Simulation summary

According to r²SCAN+rVV10, the (001) surface of NaSbP2S6 [P21] has a surface energy σ of 0.3 J m⁻².
According to r2SCAN meta-GGA, the Ir3Ni2Sr (20-21) surface [P6/mmm] (non-spin-polarized) has a surface energy σ of 2.0 J m⁻².
At the r2SCAN meta-GGA level, the Ga4Fe (321) surface [Im-3m] shows a surface energy σ of 1.0 J m⁻².
According to r2SCAN meta-GGA, the Cu3Ta4 (10-12) surface [P6/mmm] has a surface energy σ of 2.5 J m⁻².
According to r²SCAN+rVV10, a (101) slab of strontianite (strontium carbonate) [Pnma] has a surface energy σ of 0.7 J m⁻².
According to r²SCAN+rVV10, the cubic antiperovskite BiCa3N (100) surface has a surface energy σ of 1.3 J m⁻².
At the r2SCAN meta-GGA level, the Al5Co2Ti (101) surface [I4/mmm] shows a surface energy σ of 2.1 J m⁻².
According to r2SCAN meta-GGA, the GaZnCuSe3 (100) surface [Cm] (remark: may be polar) has a surface energy σ of 0.5 J m⁻².